{"formula": "RbFe3(SeO4)2(OH)6", "sg": "R-3m, no. 166", "xc": "r2SCAN+U", "average atomic basin volume of rubidium from Bader analysis [Å^3]": 21.9, "average atomic basin volume of iron from Bader analysis [Å^3]": 7.6, "average atomic basin volume of hydrogen from Bader analysis [Å^3]": 2.1, "average atomic basin volume of selenium from Bader analysis [Å^3]": 8.4, "average atomic basin volume of oxygen from Bader analysis [Å^3]": 15.2}